compound & space group & system & functional & remark & result \\
\hline
SiC & P6$_{3}$mc, #186 & C-site O at the C-core 90° partial (Shockley type, basal plane), 4H polytype, Burgers vector 1/3⟨1-100⟩, line along ⟨11-20⟩, glide plane (0001), core structure: glide set, with the single-period reconstruction, one defect per 12.3 Å of line & DFT-r2SCAN & this method missed its lab check in Si; the clean core has a lower form, which was corrected for & binding energy to the dislocation (positive if they attract, Fermi level 0.51 eV above the valence band) 1.79 eV; binding energy to the dislocation (positive if they attract, Fermi level 2.07 eV above the valence band) 4.45 eV \\
Si & Fd$\bar{3}$m, #227 & Si-site Cu impurity at the 30-degree Shockley partial dislocation, Burgers vector 1/6⟨112⟩, line along ⟨110⟩, glide plane (111), core structure: glide set, with its core atoms paired along the line, one defect per 15.4 Å of line & DFT-r2SCAN & this method missed its lab check & binding energy to the dislocation (positive if they attract, charge -1) 1.32 eV; binding energy to the dislocation (positive if they attract, charge 0) 1.22 eV \\